Computed values

Formula	Case	Method	Remark	Result
low-density amorphous structure of InGaZnO₄ at 4.75 grams per cubic centimetre	O atom (bonded to 1 In, 1 Ga and 1 Zn; 2.96 Å from the defect) at an O vacancy holding one H (charge +1; as H on metal; the missing O was bonded to 2 In, 1 Ga and 1 Zn; nearest metals Zn at 2.1 Å, Ga at 2.2 Å, In at 2.6 Å, In at 2.7 Å and Ga at 3.3 Å)	LAK on r2SCAN geometries	such values missed their lab check; a learned potential made the glass	¹⁷O QCC (C_Q) 4.30 MHz
amorphous In-Ga-O with In:Ga = 1:1	O atom (bonded to 2 In and 2 Ga at 1.89 to 2.51 Å), pristine structure from quench run 2	r2SCAN with semicore states	such values missed their lab check; a learned potential made the glass	¹⁷O QCC (C_Q) -3.11 MHz
a-InGaZnO (In:Ga:Zn = 3:1:2)	O atom (bonded to 1 In and 3 Zn; 3.71 Å from the defect) at an O vacancy (charge 0; the missing O was bonded to 2 In and 1 Ga; nearest metals Ga at 1.5 Å, In at 1.8 Å, In at 2.5 Å, Ga at 3.4 Å and Zn at 3.5 Å)	r²SCAN	such values missed their lab check; a learned potential made the glass	¹⁷O QCC (C_Q) 2.81 MHz; EFG tensor asymmetry 0.77
a-InGaZnO (In:Ga:Zn = 1:1:2)	O atom (bonded to 2 In and 2 Zn; 2.81 Å from the defect) at interstitial H (charge -1; as H on metal; nearest metals Zn at 1.7 Å, In at 2.0 Å, Zn at 2.5 Å, Ga at 3.1 Å and Zn at 3.1 Å)	LAK on r2SCAN geometries	such values missed their lab check; a learned potential made the glass; usually not the lowest form at this charge	¹⁷O QCC (C_Q) 0.79 MHz